Computed values

r²SCAN run on CuAu-type NiPt, treated as non-magnetic (remark: doubtful: it includes the strain energy of another functional's geometry) finished: ΔE relative to the ferromagnetic (FM) start = 129.4 meV per Ni atom
RPBE run on rhombohedral intermetallic Pd3Ni4 in R-3m, treated as non-magnetic (remark: doubtful: it includes the strain energy of another functional's geometry) finished: ΔE relative to the ferromagnetic (FM) start = 76.76 meV per Ni atom
AM05 run on fcc Ni, treated as non-magnetic finished: ΔE relative to the ferromagnetic (FM) start = 58.84 meV per Ni atom